Computed values

HSE06 on r2SCAN geometries gives an In atom (with a share of the trapped electrons; neighbours O at 2.10, 2.12, 2.16 and 2.27 Å; nearest metal In at 2.67 Å; 4.92 Å from the defect) at interstitial H (charge -1; as a hydroxyl; nearest metals Ga at 2.6 Å, In at 2.7 Å, In at 2.7 Å, In at 2.9 Å and Zn at 3.0 Å) in InGaZnO4 in a low-density amorphous state at 5.24 g/cm³ (remark: such values missed their lab check, which had only other elements; a learned potential made the glass; metals trap two of the electrons, and in HSE06 such forms are almost never as stable as charge +1; includes a lasting rearrangement of the glass) a ¹¹⁵In nuclear quadrupole coupling constant (C_Q) of -236 MHz and an electric field gradient asymmetry parameter of 0.33.